KBN2H6 [P21, monoclinic] by r²SCAN+rVV10 => distance to the next valence band 0.02 eV